Calculated properties

[GGA-PBE] ordered Mg0.25Zn0.75S0.5Se0.5 [Pm, monoclinic]: length of lattice vector a = 6.929 Å, lattice constant b = 3.989 Å, cell length c = 13.06 Å, mass density = 4.070 g/cm3, avg. NN distance r_NN = 2.412 Å, lattice parameter β (conventional cell) = 90.03 degrees
[GGA-PBE] CuPt-type In0.5Ga0.5As, +1% isotropic strain within the (0001) plane: length of lattice vector a = 4.263 Å, cell length c = 20.63 Å, mass density = 5.130 g/cm3, avg. NN distance r_NN = 2.547 Å, shortest bond length from Ga to its first coordination sphere = 2.485 Å, distance from gallium to the furthest atom in its first coordination sphere = 2.576 Å
[GGA-PBE] ordered Mg0.5Zn0.5O [P3m1, trigonal], P3m1-type order, 17% pairs of dissimilar atoms: mass density = 4.112 g/cm3, avg. NN distance r_NN = 1.996 Å, length of lattice vector a = 3.297 Å, cell length c = 15.66 Å
[LAK] ordered PbGe0.5Sn0.5 [P3m1, trigonal]: near-Fermi-level density of states (DOS, window half-width ≈ 0.2 eV) = 0.569 states/eV per atom, Fermi-surface average of v_F = 6.264 10⁵ m/s